First-principles data

According to HSE06, a (110)-oriented film of Pd4AuCu (about 12 Å thick, with silver in place of the outermost gold) has a WF of 4.90 eV.
According to HSE06, the (110) surface of TaAu2Cu (P4mm) (6.1 Å film) has a mean density of states in a window of roughly ±0.2 eV centred on EF of 0.576 states/eV per atom.
According to vdW-DF-C09, a hexagonal RbLuO2(11-20) slab (P6_3/mmc) (6.8 Å slab) has an electron affinity χ of 0.63 eV.
At the LDA level, a trigonal RbMgIrCl6(11-20) slab (P312) (6.3 Å slab) shows an electron affinity χ of 5.65 eV.